DFT results

r2SCAN run on TiAgAl [P63/mmc], on the lattice of TiPdAl (remark: without LO-TO splitting) finished: maximum zone-center phonon frequency (no LO-TO splitting) = 322 1/cm
LDA run on CsAg2RhF6 [R-3] finished: lowest zone-center optical phonon frequency (negative if imaginary) = 46.03 1/cm
HSE06 run on Rb2ZrF4Cl2 [C2/m] finished: computed band gap = 6.74 eV
AM05 run on HfTi₂Cu₂NiAl₃ [Amm2, No. 38] finished: average volume per atom = 14.7 Å^3/atom
AM05 run on Ni₃FeAl₄ [P4/mmm, No. 123] finished: N(E) within ~0.2 eV of EF = 0.604 states/eV per atom
PBEsol run on Rh₂AuAl [P4/mmm, No. 123] finished: formation energy per atom = -0.38 eV atom⁻¹
PBEsol run on CsRbH₂Br₄ [I422, No. 97] finished: lowest zone-center optical phonon frequency (negative if imaginary) = 27.87 1/cm, direction-averaged optical dielectric constant = 2.882, zero-frequency electronic refractive index (directional average) = 1.698, ne − no = -0.166
HISS+SOC run on HgZn₃SeTe₃ [Pmm2, No. 25], shear strain of +2.25% between the [100] and [010] directions finished: computed band gap = 1.40 eV